First-principles data

cubic HfO2(110) (distorted by relaxation)/cubic RuAl(110) was studied in r2SCAN+rVV10 (remark: it rests on a soft mode; this method missed its lab check), where its static permittivity of the film along the normal equals 30.8. a hexagonal V2AlC(10-10)/tetragonal SrTiN2(001) Schottky contact was studied in r2SCAN+rVV10 with HSE06 band edges (remark: this method failed a lab check: a barrier's change between two metals on one substrate), where its electron barrier equals 0.14 eV and its hole barrier equals 1.78 eV. Within r2SCAN+rVV10, Pm-3m NdHg(100) on Pnma MoO3(100) is found to have a shortest distance across of 2.52 Å and an interface dipole of -3.20 eV. Within r²SCAN, Ti3SiC2/BP(110) is found to have an interface energy of -0.06 J/m².